First-principles data

Task: estimate the optB88-vdW result for monoclinic Sr5N2S2 (1 0 0) in C2/m, monoclinic (11.3-Å-thick slab).
Answer: calculated direct gap E_g,dir 0.970 eV